Simulation summary

Within r²SCAN on r²SCAN+rVV10 geometries, a surface Si atom (bonded to H and 2 Si, and to O of the adsorbate; 1.6 Å below the adsorbate-free surface's top heavy atom) beside reacted H2O2 (split into H2O (with no bond to the surface) and O (on Si)) on (NH2 + H)/Si(100)-(2×1) (one pair per dimer, all NH2 on one side of the row) (at a coverage of 0.85/nm²) (remark: other products may be lower) is found to have a ground-state partial charge on Si from Bader analysis of 1.47 e and a Bader charge of Si with the core hole (hole charge included) of 0.49 e. The Na_i-S_O associate in alpha-quartz silica (charge -1, atom: Si with 3 O at 1.63 to 1.69 Å and 1 Si at 2.44 Å, part of the defect) was studied in r²SCAN, where its ground-state q_Bader(Si) equals 1.95 e and its defect-induced change in the Bader charge on silicon equals -1.31 e.